Calculations on Ca5Sn (Cmmm, No. 65) with r²SCAN yield a D(EF) of 0.59 per eV per atom.
Calculations on Li2MgPd2ZnGa2 (P-4m2, No. 115) with r²SCAN yield a D(EF) of 0.28 per eV per atom.
Calculations on MgPdAl2 (Pnma, No. 62) with r²SCAN yield a D(EF) of 0.19 per eV per atom.
Calculations on Cu2AgZn3 (P4/mmm, No. 123) with r²SCAN yield a D(EF) of 0.25 per eV per atom.
With r²SCAN, we obtain for Y2Rh5ZnGe2 (P4/mbm) a D(EF) of 0.18 per eV per atom.
With r²SCAN, we obtain for HfZr3P4 (Pm-3m, No. 221) a D(EF) of 0.45 per eV per atom.
With r²SCAN, we obtain for Hf5Ru6Ga (Immm) a D(EF) of 0.20 per eV per atom.
With r²SCAN, we obtain for Sc6Au5In (Immm, No. 71) a D(EF) of 0.59 per eV per atom.
With r²SCAN, we obtain for Ca2Pt5InAl2 (P4/mbm, No. 127) a D(EF) of 0.34 per eV per atom.
With r²SCAN, we obtain for ScTiCu4ZnAl (P4/mmm, No. 123) a D(EF) of 0.35 per eV per atom.
Calculations on CaSc5Ag6 (Immm) with r²SCAN yield a D(EF) of 0.73 per eV per atom.
With r²SCAN, we obtain for Rh2Ir2Pt (P-3m1) a D(EF) of 1.50 per eV per atom.
Calculations on Mo2TeSe2S (P3m1, No. 156) with r2SCAN+rVV10 yield a D(EF) of 0.061 per eV per atom.
Calculations on Pt4Sb3As (P-6m2, No. 187) with r²SCAN yield a D(EF) of 0.47 per eV per atom.
Calculations on Ti4CAs2P (P-3m1) with r²SCAN yield a D(EF) of 0.50 per eV per atom.
Calculations on Ga2CrTe4 (P-3m1, No. 164) with r2SCAN+rVV10 yield a D(EF) of 0.35 per eV per atom.
Calculations on Ta3RhBe8 (P3m1, No. 156) with r²SCAN yield a D(EF) of 0.34 per eV per atom.
Calculations on Hf6NiGe2 (P-62m, No. 189) with r²SCAN yield a D(EF) of 0.74 per eV per atom.
Calculations on Ti6Ir5Cu (Cmmm, No. 65) with r²SCAN yield a D(EF) of 0.78 per eV per atom.
Calculations on BaAgSn2S6 (C2/c) with r2SCAN+rVV10 yield a D(EF) of 0.32 per eV per atom.
With r²SCAN, we obtain for Pd3Pb2As (Cmc21, No. 36) a D(EF) of 0.30 per eV per atom.
With r²SCAN, we obtain for MnNi2Cu (I-4m2, No. 119) a D(EF) of 0.83 per eV per atom.
Calculations on SrMgAg (P-62m, No. 189) with r²SCAN yield a D(EF) of 0.64 per eV per atom.
Calculations on Gd5Si3C (P63/mcm, No. 193) with r²SCAN yield a D(EF) of 0.61 per eV per atom.